O6 Se1 Te1 [Pnn2] was studied in HSE06 (remark: doubtful: it includes the strain energy of another functional's geometry), where its enthalpy of mixing ΔH_mix from the Pnna end members TeO3 and SeO3 equals 4.131 meV/atom.
O12 Se1 Te3 [P2] was studied in LDA (remark: doubtful: it includes the strain energy of another functional's geometry), where its enthalpy of mixing ΔH_mix from the Pnna end members TeO3 and SeO3 equals 7.075 meV/atom.
Within HSE06, O12 Se3 Te1 [P2] (remark: doubtful: it includes the strain energy of another functional's geometry) is found to have an enthalpy of mixing ΔH_mix from the Pnna end members TeO3 and SeO3 of 9.467 meV/atom.